Task: estimate the DD-PBE0 on HSE06 geometries result for Al on Zr's site next to interstitial H in HfZrO4 in Pc (polar orthorhombic phase, Hf and Zr in alternate (001) planes, charge +1, spin 1/2, about C1 symmetry, nucleus: Hf with 7 O at 2.05 to 2.27 Å, 2.11 Å from the atom with the most spin) (remark: a lower, rearranged state exists).
Answer: integrated spin magnetization in the atom's Voronoi volume -0.007 electrons

Task: estimate the r2SCAN on HSE06 geometries result for the Zr_Hf–H_i center in baddeleyite-type HfO2 (charge 0, spin 1/2, about C1 symmetry, nucleus: O with 3 Hf at 2.13 to 2.26 Å and 1 Zr at 2.17 Å, 2.17 Å from the atom with the most spin) (remark: this charge is never the stable one).
Answer: integrated spin magnetization in the atom's Voronoi volume 0.075 electrons

Q: What does PBEsol on HSE06 geometries give for B on Si's site next to vanadium (V, which isn't a vacancy) on Si's site in 4H-SiC in P63mc (4H polytype, charge -1, spin 1/2, on the hexagonal site of Si and the quasi-cubic site of Si, about C1 symmetry, nucleus: Si with 4 C at 1.88 to 1.90 Å, 3.01 Å from the atom with the most spin)?
A: The integrated spin magnetization in the atom's Voronoi volume is 0.007 electrons.

Q: What does r2SCAN on HSE06 geometries give for Sc on La's site in hexagonal La2O3 in P-3m1 (charge -1, spin 1/2, about Cs symmetry, nucleus: La with 7 O at 2.32 to 2.75 Å, 3.98 Å from the atom with the most spin, mean of 2 alike) (remark: the cell is far too small for this state)?
A: The integrated spin magnetization in the atom's Voronoi volume is 0.007 electrons.